First-principles data

crystal; space group; functional; result
CrP5O15; P21/m; r2SCAN+U+rVV10; "nearest-neighbour P–O distance 1.45 Å; nearest-neighbour Cr–O distance 1.85 Å"
Sn2Ga3NiLa3; P-62m; r2SCAN meta-GGA; "nearest-neighbour Ni–Ga distance 2.75 Å; nearest-neighbour La–Ni distance 2.83 Å; nearest-neighbour Ga–Sn distance 3.08 Å"
Cu5Pt6Fe; Immm; r2SCAN meta-GGA; "nearest-neighbour Fe–Pt distance 2.62 Å; nearest-neighbour Pt–Cu distance 2.63 Å"
C15H10BrClO; P-1; r2SCAN+rVV10; "nearest-neighbour C–H distance 1.08 Å; nearest-neighbour C–O distance 1.23 Å; shortest C–C distance 1.35 Å; nearest-neighbour C–Cl distance 1.73 Å; nearest-neighbour C–Br distance 1.90 Å"
GaCu6Y12; Im-3; r2SCAN meta-GGA; "shortest Cu–Cu distance 2.43 Å; nearest-neighbour Y–Cu distance 2.73 Å; nearest-neighbour Y–Ga distance 3.45 Å"
BiRu6La12; Im-3; r2SCAN meta-GGA; "nearest-neighbour La–Ru distance 2.63 Å; nearest-neighbour La–Bi distance 3.82 Å"
MnLi4OF5; C2/m; r2SCAN+U; "nearest-neighbour Li–F distance 1.85 Å; nearest-neighbour Mn–O distance 1.86 Å"
ZnAu4La2Ge3; P-4m2; r2SCAN meta-GGA; "nearest-neighbour Au–Ge distance 2.51 Å; nearest-neighbour Au–Zn distance 2.60 Å; nearest-neighbour La–Ge distance 3.33 Å"